Computed values

With optB88-vdW, we obtain for N1 O2 Tl1 (P3121, No. 152) (remark: doubtful) a hole effective mass (harmonic mean over directions) of 4.687 m_e.